Calculated properties

zinc-blende CdTe [F-43m, cubic], Ru-for-Cd substitution (RuCd) by DD-RSH-CAM => d<sub>min</sub>(Ru–Te), q = -1 2.73 angstrom, off-center displacement of Ru (charge state -1) 0.06 angstrom